DFT results

I4/mmm Bi2O2Se(103) on F-43m AlP(110); r2SCAN+rVV10; work of separation 1.37 J/m²; shortest distance across 1.73 Å; interface dipole -0.654 eV
LiF (100) (Fm-3m)/LiI (100) (Fm-3m) junction; r2SCAN+rVV10 with HSE06 band edges; valence offset (film less substrate) -4.61 eV; conduction offset (film less substrate) 2.28 eV
Ti3AlN (100) (Pm-3m)/BaSnO3 (100) (Pm-3m) interface; r2SCAN+rVV10 (remark: this method failed a lab check: work of separation); work of separation 3.22 J/m²
LaOCl (001) (P4/nmm)/Na4OI2 (001) (I4/mmm) junction; r2SCAN+rVV10 with HSE06 band edges; valence offset (film less substrate) -2.50 eV; conduction offset (film less substrate) -0.626 eV
amorphous SiO2/HfO2 stack with a layer of rubidium oxide; r²SCAN (remark: a learned potential made the glass); added thickness 2.87 Å; energy per cation from its crystalline oxide -1.72 eV
BeZnGa4SnGeP8 (space group Pmn21); r²SCAN; bulk modulus 84 GPa
MgO (100) (Fm-3m)/FeGa3 (101) (P42/mnm) interface, coincidence cell 2; r2SCAN+rVV10; work of separation 0.726 J/m²; shortest distance across 2.02 Å; interface dipole -1.65 eV
Ti3Al (10-10) (P63/mmc)/MgI2 (0001) (P-3m1) contact; r2SCAN+rVV10 with HSE06 band edges (remark: this method failed a lab check: a barrier's change between two metals on one substrate); electron barrier 0.407 eV; hole barrier 3.73 eV